Q: What does ωB97M-V/SMD//B3LYP-D4 give for the second intermediate of Ga-P bond breaking in the aqueous etching of GaP by H3PO4 (modeled with the Ga(OH)2(H2O)-PH2 cluster) (1 further explicit water, etchant at 1 mol/L, a path on which the metal first binds the new group; at this point: with the bond whole and a new group other than water on the metal)?
A: The Ga-P Wiberg bond order (bond to the leaving group) is 0.66, the IAO atomic charge at the Ga centre is 1.23 e and the charge of the departing P atom in the intrinsic atomic orbital basis is 0.31 e.